Calculated properties

Calculations on LaGeSbO6 [P312] with a fit to the RPA's screening (on r2SCAN's bands) yield a reciprocal screening length of 1.43 Å⁻¹.
Calculations on CaMgSi2O6 diopside with a fit to the RPA's screening (on r2SCAN's bands) yield a reciprocal screening length of 1.45 Å⁻¹.
Calculations on ordered Mg0.8Zn0.2Se [R3m] with a fit to the RPA's screening (on r2SCAN's bands) yield a reciprocal screening length of 1.15 Å⁻¹.
Calculations on Ba3Ti3O6(BO3)2 [P-62m] with a fit to the RPA's screening (on r2SCAN's bands) yield a reciprocal screening length of 1.39 Å⁻¹.